formula; space group; functional; magnetic moment [Bohr magnetons per atom]
FeCrVO₇; P6₃; r2SCAN+U; 0.00
Na₂S₃ (sodium trisulfide); Cmcm; r2SCAN+rVV10; 0.00
Li₉Mg₃Ir₄; Pm3̄m; r2SCAN meta-GGA; 0.00
YS₂ (yttrium disulfide); P2₁/c; DFT (PBE); 0.00